Computed values

r2SCAN meta-GGA gives As_Au in Au4Ti (space group C2/m, no. 12) (1 out of 24) a cell parameter a of 9.169 Å, a b-axis lattice constant of 4.016 Å, a lattice parameter c of 6.524 Å, an average of the 12 shortest interatomic distances from the doping site of 2.932 Å and a relative change in volume per atom of 0.820 %. SOGGA gives P substituting for S in Pb6S2Se3Te (space group C2/m) (25% P) a theoretical largest E_g near the Fermi energy of 0.269 eV and a theoretical ε(lowest unoccupied) − ε(highest occupied) of 0.000 eV. r2SCAN meta-GGA gives N substituting for C in Si4CGe3 (space group I-42m) (1 in 8) (remark: doubtful) a substitution energy E_sub of 0.0 eV. HSE12s gives a 2D sheet of InSn2SbSe5 (space group Cmc2_1, no. 36) (2L) an ionisation energy of 4.9 eV. BEEF-vdW predicts that TaSi3Ge4 (space group P-43m, no. 215) has a mean atomic volume of 23 Å^3/atom. r2SCAN+D3(BJ) gives Re_Si in Cu2ZnSiS4 (copper zinc silicon sulfide) (space group Pmn2_1, no. 31) (1 out of 4) (remark: doubtful: it includes the strain energy of another functional's geometry) a substitution energy E_sub of 2.7 eV. WC predicts that the (110) surface of Y2TeSe (space group P4mm) (8.7 Å film) (remark: doubtful: it includes the strain energy of another functional's geometry) has a specific surface energy of 0.5 J m-2. HSE12 predicts that a (11-20)-oriented surface of GaMg (space group P-6m2, no. 187) (6.3 Å thick film) (remark: doubtful: it includes the strain energy of another functional's geometry) has a specific surface energy of 0.7 J m-2.